DFT results

| Compound | System | Method | Remark | Result |
|---|---|---|---|---|
| (2×2)-O/Ru(0001) (0.25 ML, hcp hollow) | Br atom (bonded to 3 Ru of the surface; one of 2 alike) of reacted SiBr4 (split into Br2Si (on O and Ru) and 2 × Br (on Ru)), coverage 0.99 per nm² | r²SCAN ΔSCF on r²SCAN+rVV10 geometries | not checked against measurements; other products may be lower | core-level Br 3d5/2 binding-energy shift (relative to Br bonded to Si in gaseous SiBr4, after adding the adsorbate-free surface's work function) -2.42 eV; initial-state part of the Br 3d5/2 shift (relative to Br bonded to Si in gaseous SiBr4, after adding the adsorbate-free surface's work function) 0.65 eV; final-state (screening) part of the Br 3d5/2 shift (relative to Br bonded to Si in gaseous SiBr4, after adding the adsorbate-free surface's work function) -3.07 eV |
| bare (111)-oriented copper surface | Br atom (bonded to 3 Cu of the surface) of reacted HBr (split into Br (on Cu) and H (on Cu)), coverage 1.14 per nm² | PBEsol ΔSCF on r²SCAN+rVV10 geometries | not checked against measurements; other products may be lower | core-level Br 3d5/2 binding-energy shift (relative to Br bonded to H in gaseous HBr, after adding the adsorbate-free surface's work function) -3.65 eV |
| clean NiSi(010) surface (indexed in Pnma with b as the shortest axis) | Br atom (bonded to H, and to Ni of the surface) of intact adsorbed HBr, coverage 0.89 per nm² | PBEsol ΔSCF on r²SCAN+rVV10 geometries | not checked against measurements; the thin slab distorts; the surface is metastable, as it has a lower form; at best metastable, as a reacted form is lower | core-level Br 3d5/2 binding-energy shift (relative to Br bonded to H in gaseous HBr, after adding the adsorbate-free surface's work function) -1.97 eV |
| bare (110)-oriented tungsten surface | Br atom (bonded to Hf, and to 2 W of the surface; one of 2 alike) of intact adsorbed HfBr4, coverage 0.88 per nm² | r²SCAN ΔSCF on r²SCAN+rVV10 geometries | not checked against measurements; at best metastable, as a reacted form is lower | core-level Br 3d5/2 binding-energy shift (relative to Br bonded to Hf in gaseous HfBr4, after adding the adsorbate-free surface's work function) -1.51 eV; initial-state part of the Br 3d5/2 shift (relative to Br bonded to Hf in gaseous HfBr4, after adding the adsorbate-free surface's work function) 1.03 eV; final-state (screening) part of the Br 3d5/2 shift (relative to Br bonded to Hf in gaseous HfBr4, after adding the adsorbate-free surface's work function) -2.54 eV |